DFT results

Compound  Case  Functional  Remark  Result
amorphous indium gallium oxide with an atomic In:Ga ratio of 1:5  O atom (bonded to 3 Ga; to 1 In and 3 Ga without the defect; 3.93 Å from the defect) at an O vacancy (charge 0; the missing O was bonded to 1 In and 2 Ga; nearest metals In at 1.4 Å, Ga at 1.5 Å, Ga at 2.5 Å, In at 3.4 Å and Ga at 3.6 Å)  r²SCAN  such values missed their lab check; a learned potential made the glass  ¹⁷O quadrupolar coupling constant C_Q 5.67 MHz; electric-field-gradient (EFG) asymmetry η 0.16
In-Ga-Zn oxide (amorphous, 5:1:6 metal atomic ratio)  O atom (bonded to 4 In; 2.89 Å from the defect) at interstitial H (charge -1; as a hydroxyl; nearest metals Zn at 2.4 Å, Zn at 2.4 Å, In at 2.6 Å, In at 2.7 Å and Ga at 3.1 Å)  r²SCAN  such values missed their lab check; a learned potential made the glass; it may ionize in a larger cell; metals trap two of the electrons, and in HSE06 such forms are almost never as stable as charge +1  ¹⁷O quadrupolar coupling constant C_Q 2.64 MHz; electric-field-gradient (EFG) asymmetry η 0.58
In-Ga-Zn oxide (amorphous, 4:1:1 metal atomic ratio)  O atom (bonded to 3 In; 3.25 Å from the defect) at an O vacancy with one H 4.2 Å away (charge -1; as H on metal; the missing O was bonded to 1 In and 2 Ga; the metals nearest to the vacant site are Zn at 1.7 Å, In at 1.8 Å, In at 2.3 Å, In at 2.4 Å and Ga at 3.5 Å)  HSE06 on r2SCAN geometries  such values missed their lab check; a learned potential made the glass; metals trap two of the electrons, and in HSE06 such forms are almost never as stable as charge +1  ¹⁷O quadrupolar coupling constant C_Q 5.49 MHz
amorphous indium gallium oxide with an atomic In:Ga ratio of 2:1  O atom (bonded to 3 In and 1 Ga at 1.95 to 2.22 Å), defect-free quenched configuration #7  r²SCAN  such values missed their lab check; a learned potential made the glass  ¹⁷O quadrupolar coupling constant C_Q -1.91 MHz; electric-field-gradient (EFG) asymmetry η 0.78
In-Ga-Zn oxide (amorphous, 1:4:1 metal atomic ratio)  O atom (bonded to 2 In and 1 Ga at 1.83 to 2.11 Å), defect-free quenched configuration #6  r²SCAN  such values missed their lab check; a learned potential made the glass  ¹⁷O quadrupolar coupling constant C_Q 4.68 MHz; electric-field-gradient (EFG) asymmetry η 0.33
In-Ga-Zn oxide (amorphous, 1:1:4 metal atomic ratio)  O atom (bonded to 1 Ga and 2 Zn; 3.01 Å from the defect) at an O vacancy holding one H (charge +1; as H on metal; the missing O was bonded to 1 In and 2 Zn; nearest metals Zn at 1.7 Å, Zn at 1.7 Å, Zn at 2.8 Å, In at 3.0 Å and In at 3.3 Å)  LAK on r2SCAN geometries  such values missed their lab check; a learned potential made the glass; includes a lasting rearrangement of the glass  ¹⁷O quadrupolar coupling constant C_Q 4.32 MHz
amorphous In-Ga-Zn oxide (In:Ga:Zn = 3:1:1)  O atom (bonded to 1 In, 1 Ga and 2 Zn; to 1 In, 1 Ga and 1 Zn without the defect; 3.17 Å from the defect) at an O vacancy holding two H (charge +2; as one H on metal and a hydroxyl; the missing O was bonded to 2 In and 1 Ga; nearest metals Ga at 1.7 Å, In at 2.3 Å, In at 2.9 Å, In at 3.3 Å and Zn at 3.4 Å)  LAK on r2SCAN geometries  such values missed their lab check; a learned potential made the glass; includes a lasting rearrangement of the glass  ¹⁷O quadrupolar coupling constant C_Q -4.00 MHz
amorphous gallium zinc oxide with an atomic Ga:Zn ratio of 1:2  O atom (bonded to 2 Ga and 2 Zn; 3.12 Å from the defect) at an O vacancy with one H 2.6 Å away (charge -1; as H on metal; the missing O was bonded to 4 Zn; the metals nearest to the vacant site are Zn at 1.5 Å, Zn at 1.6 Å, Zn at 1.8 Å, Zn at 2.1 Å and Zn at 3.5 Å)  HSE06 on r2SCAN geometries  such values missed their lab check; a learned potential made the glass; metals trap two of the electrons, and in HSE06 such forms are almost never as stable as charge +1  ¹⁷O quadrupolar coupling constant C_Q 2.33 MHz